First-principles data

* PtSnGe in F-43m: r2SCAN CIELAB lightness L* 78, CIELAB a* (+ red, − green) 0.00, CIELAB yellow-blue coordinate b* -5, metric chroma C*ab 5
* Ca2CuIn6Sn2 in P4/mmm: r2SCAN ε1 at 633 nm -21, imaginary dielectric function ε2(633 nm) 24